Relaxed structures from a DFT study of NH adsorbed on Rh(100)

They can include metastable forms and reference structures, such as a clean host or a free molecule. Learned potentials proposed many of the starting structures, and made any amorphous part.

A slab (HNRh80), relaxed in rev-vdW-DF2 with the first 48 atoms held:
82
Lattice="10.7803 0 0 0 10.7803 0 0 0 22.5" pbc="T T F"
Rh 0 0 6
Rh 2.695 0 6
Rh 5.39 0 6
Rh 8.085 0 6
Rh 0 2.695 6
Rh 2.695 2.695 6
Rh 5.39 2.695 6
Rh 8.085 2.695 6
Rh 0 5.39 6
Rh 2.695 5.39 6
Rh 5.39 5.39 6
Rh 8.085 5.39 6
Rh 0 8.085 6
Rh 2.695 8.085 6
Rh 5.39 8.085 6
Rh 8.085 8.085 6
Rh 1.347 1.347 7.906
Rh 4.043 1.347 7.906
Rh 6.738 1.347 7.906
Rh 9.433 1.347 7.906
Rh 1.347 4.043 7.906
Rh 4.043 4.043 7.906
Rh 6.738 4.043 7.906
Rh 9.433 4.043 7.906
Rh 1.347 6.738 7.906
Rh 4.043 6.738 7.906
Rh 6.738 6.738 7.906
Rh 9.433 6.738 7.906
Rh 1.347 9.433 7.906
Rh 4.043 9.433 7.906
Rh 6.738 9.433 7.906
Rh 9.433 9.433 7.906
Rh 0 0 9.811
Rh 2.695 0 9.811
Rh 5.39 0 9.811
Rh 8.085 0 9.811
Rh 0 2.695 9.811
Rh 2.695 2.695 9.811
Rh 5.39 2.695 9.811
Rh 8.085 2.695 9.811
Rh 0 5.39 9.811
Rh 2.695 5.39 9.811
Rh 5.39 5.39 9.811
Rh 8.085 5.39 9.811
Rh 0 8.085 9.811
Rh 2.695 8.085 9.811
Rh 5.39 8.085 9.811
Rh 8.085 8.085 9.811
Rh 4.037 1.343 11.739
Rh 6.737 1.347 11.737
Rh 9.437 1.342 11.741
Rh 1.347 1.358 11.726
Rh 1.347 4.043 11.741
Rh 4.042 4.043 11.737
Rh 6.737 4.043 11.73
Rh 9.433 4.043 11.736
Rh 1.347 6.727 11.726
Rh 4.037 6.742 11.74
Rh 6.738 6.738 11.737
Rh 9.438 6.743 11.74
Rh 1.348 9.433 11.683
Rh 4.053 9.433 11.726
Rh 6.737 9.433 11.741
Rh 9.422 9.433 11.727
Rh 5.389 0.003 13.556
Rh 8.086 0.003 13.556
Rh 2.7 2.693 13.556
Rh 5.391 2.695 13.557
Rh 8.086 2.695 13.557
Rh 10.779 2.694 13.556
Rh 2.699 5.391 13.556
Rh 5.391 5.391 13.557
Rh 8.086 5.39 13.557
Rh 10.778 5.391 13.556
Rh 0.011 8.096 13.605
Rh 2.686 8.094 13.605
Rh 5.39 8.083 13.556
Rh 8.087 8.081 13.556
Rh 0.011 10.771 13.604
Rh 2.686 10.77 13.605
N 1.35 9.434 14.552
H 1.348 9.434 15.583

A slab (HNRh80), relaxed in rev-vdW-DF2 with the first 48 atoms held:
82
Lattice="10.7803 0 0 0 10.7803 0 0 0 22.5" pbc="T T F"
Rh 0 0 6
Rh 2.695 0 6
Rh 5.39 0 6
Rh 8.085 0 6
Rh 0 2.695 6
Rh 2.695 2.695 6
Rh 5.39 2.695 6
Rh 8.085 2.695 6
Rh 0 5.39 6
Rh 2.695 5.39 6
Rh 5.39 5.39 6
Rh 8.085 5.39 6
Rh 0 8.085 6
Rh 2.695 8.085 6
Rh 5.39 8.085 6
Rh 8.085 8.085 6
Rh 1.347 1.347 7.906
Rh 4.043 1.347 7.906
Rh 6.738 1.347 7.906
Rh 9.433 1.347 7.906
Rh 1.347 4.043 7.906
Rh 4.043 4.043 7.906
Rh 6.738 4.043 7.906
Rh 9.433 4.043 7.906
Rh 1.347 6.738 7.906
Rh 4.043 6.738 7.906
Rh 6.738 6.738 7.906
Rh 9.433 6.738 7.906
Rh 1.347 9.433 7.906
Rh 4.043 9.433 7.906
Rh 6.738 9.433 7.906
Rh 9.433 9.433 7.906
Rh 0 0 9.811
Rh 2.695 0 9.811
Rh 5.39 0 9.811
Rh 8.085 0 9.811
Rh 0 2.695 9.811
Rh 2.695 2.695 9.811
Rh 5.39 2.695 9.811
Rh 8.085 2.695 9.811
Rh 0 5.39 9.811
Rh 2.695 5.39 9.811
Rh 5.39 5.39 9.811
Rh 8.085 5.39 9.811
Rh 0 8.085 9.811
Rh 2.695 8.085 9.811
Rh 5.39 8.085 9.811
Rh 8.085 8.085 9.811
Rh 1.347 1.347 11.741
Rh 4.033 1.347 11.726
Rh 6.738 1.347 11.684
Rh 9.443 1.347 11.726
Rh 1.347 4.042 11.736
Rh 4.047 4.038 11.738
Rh 9.428 4.038 11.738
Rh 6.738 4.053 11.726
Rh 1.348 6.738 11.728
Rh 4.043 6.738 11.736
Rh 6.737 6.738 11.741
Rh 9.432 6.737 11.735
Rh 1.348 9.433 11.736
Rh 4.047 9.437 11.739
Rh 6.737 9.423 11.726
Rh 9.428 9.438 11.738
Rh 5.4 0.009 13.605
Rh 8.076 0.009 13.605
Rh 2.697 2.699 13.554
Rh 5.399 2.686 13.605
Rh 8.075 2.686 13.604
Rh 10.778 2.698 13.554
Rh 0 5.391 13.556
Rh 2.695 5.389 13.556
Rh 5.387 5.389 13.555
Rh 8.089 5.388 13.554
Rh 2.694 8.085 13.556
Rh 5.388 8.087 13.554
Rh 8.09 8.088 13.554
Rh 10.779 8.085 13.556
Rh 2.697 10.777 13.554
Rh 10.778 10.776 13.554
N 6.738 1.347 14.553
H 6.737 1.347 15.583
